Calculated properties

Q: What does optB88-vdW give for In4 K1 Rb1 Te4 Tl2 (space group #12)?
A: The density of electronic states g(E) within roughly 0.4 eV on either side of the Fermi level is 0.243 states/eV per atom.

Task: estimate the r²SCAN+SOC result for Al2 Ga1 V3 Zn6 (space group #12) ((001) biaxial strain, ε_∥ = -2.25%, ε_⊥ = 0).
Answer: density of electronic states g(E) within roughly 0.4 eV on either side of the Fermi level 0.312 states/eV per atom, E_strained − E_unstrained 15.35 meV atom⁻¹ and average of the two in-plane principal stresses (tension taken as positive) -8.510 GPa

Task: estimate the DFT (LDA) result for Pt2 Sc1 Sr1 Zn1 (space group #22).
Answer: density of electronic states g(E) within roughly 0.4 eV on either side of the Fermi level 0.535 states/eV per atom

Task: estimate the HISS result for Ni1 O4 Ta1 (space group #119) (remark: doubtful: a missing or small moment may come from starting with too little spin, or none).
Answer: density of electronic states g(E) within roughly 0.4 eV on either side of the Fermi level 0.128 states/eV per atom

Q: What does r²SCAN+D3(BJ) give for Bi4 S3 (space group #166)?
A: The density of electronic states g(E) within roughly 0.4 eV on either side of the Fermi level is 0.139 states/eV per atom.

Q: What does rev-vdW-DF2 give for Pt4 S3 Se5 (space group #156)?
A: The density of electronic states g(E) within roughly 0.4 eV on either side of the Fermi level is 0.208 states/eV per atom.

Task: estimate the DFT-r2SCAN result for As1 Ca1 Mn2 N1 (space group #63) (remark: not the ground state; doubtful: it relaxed to a cell whose proportions differ from the given one's by over 8%).
Answer: density of electronic states g(E) within roughly 0.4 eV on either side of the Fermi level 0.517 states/eV per atom, spin polarisation of the electronic states near the Fermi level 13.13 %, modulus of rigidity (Hill average) 58.64 GPa, Young's modulus (Voigt–Reuss–Hill average) 141.3 GPa, highest Γ-point phonon frequency of the simulation cell 609.1 cm-1 and largest on-site spin moment 3.022 μB

Q: What does DFT-HSE06 give for Ge1 Nb1 Zr1 (space group #129)?
A: The density of electronic states g(E) within roughly 0.4 eV on either side of the Fermi level is 0.332 states/eV per atom and the highest Γ-point phonon frequency of the simulation cell is 294.7 cm-1.

Task: estimate the DFT (LDA) result for Ce1 La1 Ni2 O6 (space group #155) (remark: doubtful: the average over energy may be far from the value at the Fermi level itself, and can even change the other way).
Answer: density of electronic states g(E) within roughly 0.4 eV on either side of the Fermi level 1.189 states/eV per atom

Q: What does DFT-PBEsol give for Pb5Hg2S6Se (space group Imm2) (on the lattice of Cd5Hg2S6Se)?
A: The density of electronic states g(E) within roughly 0.4 eV on either side of the Fermi level is 0.186 states/eV per atom.

Task: estimate the mBEEF result for Pt6 Si4 Zr1 (space group #187).
Answer: density of electronic states g(E) within roughly 0.4 eV on either side of the Fermi level 0.333 states/eV per atom

Task: estimate the DFT-HSE06 result for As1 Bi1 P2 Sc4 (space group #10).
Answer: density of electronic states g(E) within roughly 0.4 eV on either side of the Fermi level 0.123 states/eV per atom and highest Γ-point phonon frequency of the simulation cell 318.9 cm-1

Task: estimate the DFT-HSE06 result for rock salt zirconium(II) oxide.
Answer: density of electronic states g(E) within roughly 0.4 eV on either side of the Fermi level 0.359 states/eV per atom and highest Γ-point phonon frequency of the simulation cell 425.5 cm-1

Task: estimate the TASK result for Ni2 Ti1 (space group #63).
Answer: density of electronic states g(E) within roughly 0.4 eV on either side of the Fermi level 0.744 states/eV per atom

Task: estimate the optB88-vdW result for Nb2 Pt1 (space group #129).
Answer: density of electronic states g(E) within roughly 0.4 eV on either side of the Fermi level 0.823 states/eV per atom

Q: What does DFT-r2SCAN give for Al9 Nb1 Ti2 (space group #69)?
A: The density of electronic states g(E) within roughly 0.4 eV on either side of the Fermi level is 0.335 states/eV per atom.